NaCs2Br3 in Immm by r2SCAN+rVV10 → net moment 0.0 μB/atom
Ag7O8 in Pm-3 by r2SCAN meta-GGA → net moment 0.0 μB/atom
Hf2NaN3 in Cmc2_1 by DFT (PBE) → net moment 0.0 μB/atom
MnO in R3m by r2SCAN+U → net moment 0.0 μB/atom
Au3MgCa2 in R-3m by r2SCAN meta-GGA → net moment 0.0 μB/atom
ScTe2 in Pa-3 by DFT (PBE) → net moment 0.0 μB/atom
CuMnSb6Te2 in P-3m1 by DFT (PBE) → net moment 0.0 μB/atom
SnNaP in P6_3mc by rev-vdW-DF2 → net moment 0.0 μB/atom
NiLu2BaO5 in Immm by DFT (PBE) → net moment 0.0 μB/atom
AlFe3 in Pm-3n by DFT (PBE) → net moment 1.6 μB/atom; vs observed: AlFe3 (Fm-3m): saturation moment per atom = 1.3 μB
stibnite (Sb2S3) by r2SCAN meta-GGA → net moment 0.0 μB/atom
GdAu2Ge2 in I4/mmm by r2SCAN meta-GGA → net moment 0.0 μB/atom